According to r²SCAN on r²SCAN+rVV10 geometries, a Co atom (bonded to N and 3 C) of intact adsorbed Co(CO)3(NO) on bare Rh(111) (coverage 1.01 per nm²) (remark: at best metastable, as a reacted form is lower) has a Bader charge of Co (ground state) of 0.63 e, a Bader charge of Co (with the core hole, counting its charge) of 0.48 e and an adsorbate's gain of Bader electrons with the core hole (which overstates the charge transfer) of 0.96.